crystal; system; functional; remark; result
formation of CdF(OH)(H2O)2 and SeH2 from HF and Cd(OH)(SeH)(H2O)2 in aqueous solution; solutes in molecular (undissociated) form, 1 M in pure water, implicit solvation only; ωB97M-V/SMD//B3LYP-D4; "checked against only a few measurements; the continuum hydrates HF too weakly"; "ΔrG(25 °C) 41.1 kJ mol⁻¹; electronic reaction energy 51.9 kJ mol⁻¹"
formation of SiH3(NH2) and SiF2(NH2)(OOH) from SiF2(NH2)(NHSiH3) and H2O2 in aqueous solution; solutes in molecular (undissociated) form, 1 M in pure water, implicit solvation only; r2SCAN-D4/SMD//B3LYP-D4; checked against only a few measurements; ΔrG(25 °C) -9.2 kJ mol⁻¹
formation of Si(OH)(ONH2)(SiH3)2 and H2 from NH2OH and SiH(OH)(SiH3)2 in aqueous solution; solutes in molecular (undissociated) form, 1 M in pure water, implicit solvation only; LC-ωPBE-D3(BJ)/SMD//B3LYP-D4; checked against only a few measurements; ΔrG(25 °C) -60.1 kJ mol⁻¹
the aqueous reaction NH2OH + Si(OH)(GeH3)3 → Si(OH)(GeH3)2(ONH2) + GeH4; undissociated molecules at 1 mol/L in pure water, no explicit solvent; DLPNO-CCSD(T)/CBS//B3LYP-D4 plus ωB97M-V/SMD solvation; checked against only a few measurements; ΔrG(25 °C) -72.7 kJ mol⁻¹
aqueous reaction H15FSi10 (SMILES F[Si]12[SiH2][SiH]3[SiH2][SiH]([SiH2][SiH]([SiH2]3)[SiH2]1)[SiH2]2) + NH2OH → H18FNOSi10 (SMILES NO[Si]1(F)[SiH2][SiH]2[SiH2][SiH]([SiH3])[SiH2][SiH]([SiH2]2)[SiH2]1); solutes in molecular (undissociated) form, 1 M in pure water, implicit solvation only; r2SCAN-D4/SMD//B3LYP-D4; checked against only a few measurements; ΔrG(25 °C) -45.5 kJ mol⁻¹
aqueous reaction H15FSi10 (SMILES F[SiH]1[SiH]2[SiH2][SiH]3[SiH2][SiH]([SiH2]2)[SiH2][SiH]1[SiH2]3) + NH2OH → H18FNOSi10 (SMILES NO[SiH](F)[SiH]1[SiH2][SiH]2[SiH2][SiH2][SiH2][SiH]([SiH2]2)[SiH2]1); solutes in molecular (undissociated) form, 1 M in pure water, implicit solvation only; r2SCAN-D4/SMD//B3LYP-D4; checked against only a few measurements; ΔrG(25 °C) -48.2 kJ mol⁻¹
reaction of Si(CH3)3(NHSiF3) with H3PO4 in aqueous solution to form Si(CH3)3(NH2) and SiF3(OP(O)(OH)2); solutes in molecular (undissociated) form, 1 M in pure water, implicit solvation only; r2SCAN-D4/SMD//B3LYP-D4; checked against only a few measurements; ΔrG(25 °C) 2.7 kJ mol⁻¹
the aqueous reaction HCl + Zn(OH)(TeH)(H2O)2 → ZnCl(OH)(H2O)2 + TeH2; undissociated molecules at 1 mol/L in pure water, no explicit solvent; DLPNO-CCSD(T)/CBS//B3LYP-D4 plus ωB97M-V/SMD solvation; checked against only a few measurements; ΔrG(25 °C) -33.4 kJ mol⁻¹
the aqueous reaction Si(NH2)2(NHSiH3)2 + H2O2 → SiH3(NH2) + Si(NH2)2(OOH)(NHSiH3); undissociated molecules at 1 mol/L in pure water, no explicit solvent; DLPNO-CCSD(T)/CBS//B3LYP-D4 plus ωB97M-V/SMD solvation; checked against only a few measurements; ΔrG(25 °C) -22.9 kJ mol⁻¹
formation of SiF(CH3)2(CH2Cl) and SiH3(OH) from Si(CH3)2(CH2Cl)(OSiH3) and HF in aqueous solution; solutes in molecular (undissociated) form, 1 M in pure water, implicit solvation only; LC-ωPBE-D3(BJ)/SMD//B3LYP-D4; "checked against only a few measurements; the continuum hydrates HF too weakly"; ΔrG(25 °C) -27.6 kJ mol⁻¹
formation of SiH3F and SiF(OH)3 from HF and Si(OH)3(SiH2F) in aqueous solution; solutes in molecular (undissociated) form, 1 M in pure water, implicit solvation only; r2SCAN-D4/SMD//B3LYP-D4; "checked against only a few measurements; the continuum hydrates HF too weakly"; ΔrG(25 °C) -168.4 kJ mol⁻¹
aqueous substitution reaction between H3PO4 and Ta(O)(OH)2(NHTa(O)(OH)2) yielding Ta(O)(OH)2(OP(O)(OH)2) and Ta(O)(OH)2(NH2); solutes in molecular (undissociated) form, 1 M in pure water, implicit solvation only; PBE0-D3(BJ)/SMD//B3LYP-D4; checked against only a few measurements; ΔrG(25 °C) -49.2 kJ mol⁻¹
formation of CHF3 and SiF(OH)3 from HF and Si(OH)3(CF3) in aqueous solution; solutes in molecular (undissociated) form, 1 M in pure water, implicit solvation only; ωB97M-V/SMD//B3LYP-D4; "checked against only a few measurements; the continuum hydrates HF too weakly"; "ΔrG(25 °C) -169.1 kJ mol⁻¹; electronic reaction energy -169.1 kJ mol⁻¹"
formation of GeH4 and GeF2(OH)2 from HF and GeF(OH)2(GeH3) in aqueous solution; solutes in molecular (undissociated) form, 1 M in pure water, implicit solvation only; DLPNO-CCSD(T)/CBS//B3LYP-D4 plus ωB97M-V/SMD solvation; "checked against only a few measurements; the continuum hydrates HF too weakly"; ΔrG(25 °C) -9.3 kJ mol⁻¹